{"compound": "Zr₆CoAl₂", "space_group": "#189", "method": "r2SCAN", "shear modulus [GPa]": 58, "Young's modulus [GPa]": 148}
{"compound": "TaMnPd₆", "space_group": "#123", "method": "r2SCAN", "shear modulus [GPa]": 73, "Young's modulus [GPa]": 194}
{"compound": "CeTi2O6", "space_group": "C2/c", "method": "r²SCAN+rVV10", "shear modulus [GPa]": 66, "Young's modulus [GPa]": 173}
{"compound": "orthorhombic lanthanum yttrium oxide", "method": "r2SCAN", "shear modulus [GPa]": 65, "Young's modulus [GPa]": 170}
{"compound": "AuPb", "space_group": "#194", "method": "r2SCAN", "shear modulus [GPa]": 17, "Young's modulus [GPa]": 47}
{"compound": "Li₂CoTi₃(PO₄)₆", "space_group": "#146", "method": "r²SCAN+U", "shear modulus [GPa]": 51, "Young's modulus [GPa]": 131}
{"compound": "LaIrO₅", "space_group": "#2", "method": "r2SCAN", "shear modulus [GPa]": 31, "Young's modulus [GPa]": 81}
{"compound": "ferrous pyrophosphate (Fe₂P₂O₇)", "space_group": "#14", "method": "r²SCAN+U", "shear modulus [GPa]": 47, "Young's modulus [GPa]": 125}
{"compound": "Pd3As", "space_group": "I-4", "method": "r2SCAN", "shear modulus [GPa]": 24, "Young's modulus [GPa]": 69}
{"compound": "InSnO2", "space_group": "R-3m", "method": "r2SCAN", "shear modulus [GPa]": 47, "Young's modulus [GPa]": 125}
{"compound": "(C4H3O2N2F)(C2H3OF3)", "space_group": "P21", "method": "r²SCAN+rVV10", "shear modulus [GPa]": 7, "Young's modulus [GPa]": 18}
{"compound": "FePd₂Pt₅", "space_group": "#139", "method": "r2SCAN", "shear modulus [GPa]": 77, "Young's modulus [GPa]": 208}
{"compound": "Cu3PSe3S", "space_group": "Cm", "method": "r2SCAN", "shear modulus [GPa]": 32, "Young's modulus [GPa]": 83}
{"compound": "NdMgBi2", "space_group": "P4/nmm", "system": "no spin", "method": "r²SCAN+rVV10", "shear modulus [GPa]": 26, "Young's modulus [GPa]": 66.5}
{"compound": "Cu₂NiTeO₆", "space_group": "#24", "method": "r²SCAN+U", "shear modulus [GPa]": 66, "Young's modulus [GPa]": 174}
{"compound": "AsS2", "space_group": "C2", "method": "r2SCAN", "shear modulus [GPa]": 7, "Young's modulus [GPa]": 18}